According to DFT (PBEsol), Sc6FeCo in No. 38 has an E_form of -0.16 eV/atom.

At the r²SCAN+rVV10 level, Hf2BF2 in No. 164 shows an E_form of -2.28 eV/atom.

According to r2SCAN meta-GGA, Zr2Ta6C7 in Fm-3m has a magnetic moment per atom of 0.00 μB/atom.

At the r²SCAN+U level, Li2Co2(PO4)(P2O7) in No. 1 shows a calculated direct band gap of 1.42 eV.

At the r²SCANh level, NaLi3O2 in No. 72 shows a volume per atom of 9.4 A^3/atom.

At the DFT (PBE) level, Mg5Ga2 in Ibam shows a B_0 of 44 GPa.

According to r2SCAN meta-GGA, NbVB4 in No. 71 (NSP calculation) has a B_0 of 292 GPa.

At the r2SCAN meta-GGA level, NaSbBr6 in R-3 shows a volume per atom of 32.3 A^3/atom.